When a complex of a Cl substitutional on O and a N substitutional on O in β-Ga$_2$O$_3$ (+1 charge state, spin-1/2, at O sites with 3 and 3 Ga neighbors at average distances of 1.91 and 1.87 Å respectively, near-C1 symmetry) is calculated with r2SCAN on HSE06 geometries, the net spin on all the Cl atoms is 0.01 electrons, the net spin on all the Ga atoms is -0.02 electrons, the net spin on all the N atoms is 0.87 electrons and the net spin on all the O atoms is 0.14 electrons.